Simulation summary

the aqueous cleavage of the Si-N bond of Si(NHSiH3)F2-NHSiH3 (a cluster model of silicon nitride) by H2PO4⁻, 3 further explicit waters, etchant at 1 mol/L, associative path; PBE0-D3(BJ)/SMD//B3LYP-D4 (remark: this method missed its lab check; the change with temperature is unreliable; ωB97M-V's Si-N barriers are far below those from measured etch rates); log10 of the Eyring rate per bond in s⁻¹ (80 °C, 1 mol/L of etchant): 5.5; log10 of the Eyring rate per bond in s⁻¹ (160 °C, 1 mol/L of etchant): 5.0